{"compound": "Zn2MnS3", "space_group": "Cc", "method": "r²SCAN", "E_above_hull [meV per atom]": 13, "cohesive energy [eV atom⁻¹]": 3.52, "density [g/cm³]": 3.86}
{"compound": "monoclinic LaAgSe₂", "space_group": "Cc", "method": "r2SCAN+rVV10", "E_above_hull [meV per atom]": 103, "cohesive energy [eV atom⁻¹]": 4.63, "density [g/cm³]": 6.07}
{"compound": "HoPS", "space_group": "Pnma", "method": "HSE", "remark": "4f levels left out", "calculated band-gap energy [eV]": 0.79}
{"compound": "orthorhombic YMg₆Ni₆", "space_group": "Immm", "method": "r²SCAN", "4d orbital population per Y atom (occupied states)": 2.6, "occupied Y 4d band centre relative to EF [eV]": -2.02, "3d orbital population per Ni atom (occupied states)": 9.0, "occupied Ni 3d band centre relative to EF [eV]": -1.58}
{"compound": "orthorhombic Co₃B (tricobalt boride)", "space_group": "Pnma", "method": "r²SCAN", "mean Co Bader volume [Å3]": 9.9, "mean B Bader volume [Å3]": 7.3}
{"compound": "tetragonal La₅Sn₂N₂", "space_group": "P4/mmm", "method": "r2SCAN+rVV10", "electronic density of states N(EF) with SO coupling [per eV per atom]": 0.33}
{"compound": "orthorhombic C₄H₆N₂O", "space_group": "Fdd2", "method": "r2SCAN+rVV10", "H–N nearest-neighbor distance [Å]": 1.04, "C–H nearest-neighbor distance [Å]": 1.08, "C–O nearest-neighbor distance [Å]": 1.28, "C–N nearest-neighbor distance [Å]": 1.34}
{"compound": "hexagonal VNiGa", "space_group": "P6₃/mmc", "method": "r²SCAN", "remark": "metallic, and in good metals electrons carry most of the heat", "B/G ratio": 2.09, "vl [km s⁻¹]": 5.76, "sound velocity vT (shear mode) [km s⁻¹]": 3.11, "average acoustic velocity [km s⁻¹]": 3.48, "characteristic Debye temperature Θ [K]": 442, "minimum lattice thermal conductivity κ_min [W m⁻¹ K⁻¹]": 1.2}
{"compound": "Sc2Ti4N3S3", "space_group": "C2/c", "method": "HSE", "calculated band-gap energy [eV]": 0.00}
{"compound": "LaYPt4Sn2", "space_group": "P-6m2", "method": "r²SCAN", "incompressibility [GPa]": 124}
{"compound": "tetragonal Ag₉In₂Sn", "space_group": "P4/mmm", "method": "r²SCAN", "density of states at the Fermi level [per eV per atom]": 0.29}
{"compound": "orthorhombic C₆H₄F₂O (difluorophenol)", "space_group": "P2₁2₁2₁", "method": "r²SCAN", "r2SCAN-calculated gap in the absence of spin-orbit effects [eV]": 4.53}